HSE06 predicts that Cs$_2$H$_2$FBr$_3$ (space group Fmm2, no. 42) has an enthalpy of formation of -1.49 eV/atom.
PBEsol predicts that LaAgPdAu (space group Pmmm, no. 47) has a calculated energy gap of 0.00 eV.
PBEsol predicts that ZrPtGa (space group P6$_3$/mmc, no. 194) (-0.75% uniaxial strain along [11-20]) has a lowest Γ-point phonon frequency excluding acoustic modes (imaginary reported as negative) of 56.64 1/cm.
SCAN+rVV10 gives GeC (space group R-3m, no. 166) (-1% biaxial strain in the (0001) plane) a calculated minimum direct band gap of 2.169 eV.
r²SCAN+D4 gives Al2NP (space group Pmn21) a calculated minimum direct band gap of 0.681 eV.
r²SCAN+rVV10 predicts that CaNbB$_4$ (space group P6/mmm, no. 191) has an electronic density of states near the Fermi level (within about 0.2 eV) of 0.312 states/eV per atom, an orientationally averaged unscreened plasma frequency of 4.542 eV, a ħω_p,ab of 5.036 eV, a Drude ħω_p (c-axis component) of 3.340 eV, a bulk resistivity × MFP, directional mean of 12.66 10⁻¹⁶ Ω m² and a ρλ perpendicular to the c-axis of 10.83 10⁻¹⁶ Ω m².
r2SCAN predicts that Ba$_2$N$_2$Br (space group C2/c, no. 15) (remark: without LO-TO splitting) has a top zone-centre optical mode of 1288 1/cm.
r²SCAN+SOC gives Hf$_2$SiO (space group P6$_3$/mmc, no. 194) a volume of 14.5 Å^3/atom.
SCAN+rVV10 predicts that Bi$_2$S$_2$BrCl (space group Pmm2, no. 25) has a volume of 29.2 Å^3/atom.
r2SCAN gives YScAlN$_3$ (space group P3m1, no. 156) an orientationally averaged effective hole mass (harmonic average) of 0.437 m_e.
PBEsol predicts that Al$_3$GaP$_2$Bi$_2$ (space group C2, no. 5) (remark: doubtful) has a one-third of the trace of the high-frequency dielectric tensor of 14.16 and a mean long-wavelength refractive index of 3.763.
r2SCAN gives Zr$_5$Ta (space group P-62m, no. 189) an enthalpy of formation of 0.10 eV/atom.
MVS predicts that KN$_3$ (space group R-3m, no. 166) (+6.75% shear strain between [1-100] and [11-20]) has a calculated energy gap of 5.14 eV.
r²SCAN+D3(BJ) predicts that LaIBr$_2$ (space group Cmc2$_1$, no. 36) (+2% uniaxial strain along [100]) has a lowest Γ-point phonon frequency excluding acoustic modes (imaginary reported as negative) of 48.41 1/cm.
MACE-MPA-0+D3(BJ) (machine-learned potential) gives MgCd$_3$SeTe$_3$ (space group Cm, no. 8) a K$_0$ of 40 GPa.
MACE-MPA-0 (machine-learned potential) predicts that BaSr3Te4 (space group P4/mmm) has an arithmetic mean of the Voigt and Reuss shear moduli of 20.83 GPa, a VRH-averaged elastic modulus E of 51.55 GPa, a C$_{11}$ of 58.67 GPa, a C$_{12}$ of 28.54 GPa, a C$_{13}$ of 10.71 GPa and a C$_{33}$ of 77.40 GPa.